Computed values

Calculations on F on O's site in amorphous InGaZnO4 (at an O site originally bonded to Ga at 1.83 Å, Zn at 1.93 Å, Zn at 1.96 Å, Fermi level at the conduction band minimum, against ½F2 and ½O2) with hybrid DFT (HSE06) (remark: a learned potential made the glass; not checked against measurements; one site in one model; includes a lasting rearrangement of the glass) yield an E^f (q = +1) of -1.37 eV. Calculations on interstitial O in the Al2O3/Ge(001) interface region (0.5 Å into the Ge from interface 2, the lower (001) face of Ge against Al2O3, bonded to 3 Ge at charge 0, bonded to 1 Al + 2 Ge at charge -2) with hybrid DFT (HSE06) (remark: one site in one model; one charge is only metastable; includes a wider rearrangement of the stack; the defect moves or rebonds away from this site; not converged with the cell's size; its depth differs with its charge; this method missed its lab check) yield a thermodynamic transition level ε(-1/-2) relative to the valence band maximum of amorphous Al2O3 of 3.08 eV and a (-1/-2) charge transition level below the CBM of amorphous Al2O3 of 2.36 eV. With optB88-vdW on rev-vdW-DF2 geometries, we obtain for an ordered monolayer of the thiol C18H38S (R-SH → RS* + ½ H2, R = octadecyl) on Ta-terminated (0001) face of θ-TaN (3.84 molecules/nm², 2 per cell) (remark: this kind of calculation missed its lab check; such changes were mostly too negative; noisy by about 0.05 eV) a work function shift ΔΦ on coating of -1.87 eV. With CCSD(T)//ωB97X-D3(BJ), we obtain for the gas-phase dissociative ionization e⁻ + TiCl3(OEt) → TiCl2(OEt)⁺ + Cl + 2 e⁻ (remark: not checked against measurements; some of this molecule's thresholds have a large triples correction) a thermochemical onset at 0 K of 12.06 eV. Calculations on the Ir_Cu-O_i pair in copper (Fm-3m, cubic) (3.16 Å pair in a 108-site cell, 3 host atoms common to both first shells, O–Cu coordination number 6) with DFT (r2SCAN) yield a relaxation volume change ΔV_rel on pairing of -0.7 Å3, a max. displacement of a matrix atom of 0.19 Å, a QTAIM atomic charge q(Ir) of -0.68 e, a minimum Ir-Cu distance of 2.54 Å, a displacement of Ir from the ideal lattice site of 0.04 Å and a QTAIM atomic charge q(O) of -1.13 e. Calculations on Ge dangling-bond defect of the Ge_2O≡Ge type near the interface of HfO2 on Ge(001) (0.4 Å into the Ge from interface 2, the lower (001) face of Ge against HfO2, total charge 0, reaction: Ge-H + HF → Ge-F + H2) with HISS (remark: one path at one site in one model; an end point may not be fully relaxed; may include a change elsewhere in the stack; not checked against measurements) yield a reaction energy at infinite separation of reactants and products of 0.11 eV. With RPBE//rev-vdW-DF2, we obtain for the reaction Ir(C2H4)2(Cp)* → Ir(C2H4)(Cp)* + C2H4* on Ir(211) precovered with 7.7 CO per nm² (1.82 nm² surface supercell) (remark: the clean surface was searched harder than the layer; it binds differently on the clean surface; the clean surface's value is doubtful) a transition-state energy relative to that on the clean surface, both referenced to the gas phase of 4.05 eV. With r2SCAN-D4/SMD//B3LYP-D4, we obtain for the aqueous oxidation of the Si-Si bond of SiH3-SiH3 (a cluster model of silicon) by HO2⁻ (1 further explicit water, etchant at 1 mol/L, multistep oxidation) (remark: this method missed its lab check; in ωB97M-V/SMD it lies below a neighboring minimum, so is no barrier from that side; with so few waters the separated reactants lie too high, so the etchant seems too reactive) a Gibbs free energy of the first transition state (Si-O bond formation) relative to the separated reactants at 25 °C of 23.7 kJ mol⁻¹. With DD-r2SCAN, we obtain for Zn on Sn's site next to a vacancy of O in rutile SnO2 (P42/mnm) (in its lowest form at each charge) (remark: the supercell may bias an open shell's anisotropy; not checked against measurements) a P_min (q = +1, EF at VBM), lowest principal value of the elastic dipole tensor Pij (P > 0 for expansion) of -10.7 eV, an intermediate principal component of the defect elastic dipole in charge state +1, Fermi energy at the valence-band maximum, positive for a defect that expands the host of 2.3 eV and a highest principal component of the elastic dipole tensor, P_max (charge state +1, Fermi level at the valence band maximum, positive for expansion of the host) of 15.8 eV. With hybrid DFT (HSE06), we obtain for Al-on-Hf substitutional defect near the amorphous HfO2/amorphous SiO2 heterointerface (0.2 Å into the amorphous HfO2 from interface 2, at a site bonded to 7 O, Fermi level at the VBM of amorphous HfO2, against fcc Al and hcp Hf) (remark: one site in one model; not converged with the cell's size; a hybrid's energy for a metal is a doubtful reference; not checked against measurements) a defect formation energy E_f for q = 0 of 4.26 eV and a defect formation energy E_f for q = -1 of 5.07 eV. Calculations on an interstitial N2 molecule in amorphous In-Zn oxide (In:Zn = 1:5) (mean over sites beside voids) with HSE06 (relaxed in HSE06) (remark: a learned potential made the glass; not checked against measurements; a lower hop is often missed; one hop doesn't show how mobile it is) yield a lowest Em (single N2 hop, q = 0) of 1.55 eV. Calculations on polar orthorhombic Hf0.5Zr0.5O2 (space group Pca2_1) with 9.38% of the cations replaced by Al and 9.38% by V (cell and ions relaxed to zero stress, single Hf13Zr13Al3V3O64 SQS cell) with HSE06 on r2SCAN+rVV10 geometries (remark: not checked against measurements) yield a calculated energy gap (counting any defect levels) of 3.2 eV. With r2SCAN on HSE06 geometries, we obtain for the (F_O–Mg_Zr) defect complex in monoclinic zirconium dioxide (charge 0, spin 1/2, on the O site with 3 Zr at a mean 2.09 Å, about C1 symmetry, nucleus: F with 1 Mg at 2.06 Å and 2 Zr at 2.16 to 2.26 Å, part of the defect, 2.74 Å from the atom with the most spin) (remark: this charge is never the stable one; in a test radical the isotropic part was over 25% off the all-electron value) an isotropic part of the fluorine-19 hyperfine coupling of 2.95 MHz and a ¹⁹F dipolar hyperfine coupling T (A∥ = A_iso + 2T) of 6.80 MHz. With r2SCAN ΔSCF on r2SCAN+rVV10 geometries, we obtain for a C atom (bonded to H, 2 C and Ru, and to Cu of the surface; one of 2 alike) of intact adsorbed Ru(EtCp)2 on bare Cu2O (111) substrate (coverage 0.81 × 10¹⁴ cm⁻²) (remark: its lab check passed, but had no case like this; another termination may be more stable; the surface is metastable, as it has a lower form) a C 1s core-level binding energy (CLBE, from the surface's pre-adsorption vacuum level, aligned to one measured peak) of 290.16 eV. With r2SCAN+rVV10, we obtain for BCl3 on wurtzite ZnO(0001) fluorinated with 5.6 nm⁻² bridging F (molecularly adsorbed at 0.92 per nm²) (remark: the slab has an unscreened polarization field; a bond of the surface opens) a closest bonding distance of adsorbate Cl to surface Zn of 2.39 Å, a closest bonding distance of adsorbate B to surface F of 1.40 Å and a maximum change in B–Cl bond length upon adsorption of 0.184 Å. With r2SCAN+rVV10, we obtain for the reaction Si-O + H2 → Si-H + H-O of one molecule with one Si-O bond in glassy MgSiO3 (site-averaged over 3 representative bonds) (remark: barely checked against measurements; a learned potential made the glass; probably about 0.2 eV too low, to judge by coupled cluster on molecules; the search is unsure in glasses with a metal; at some sites a higher saddle may lie on the way; at some sites it includes the molecule's move from another atom, where it may react more easily) an activation energy relative to the molecule's lowest-energy state next to the bond of 2.06 eV.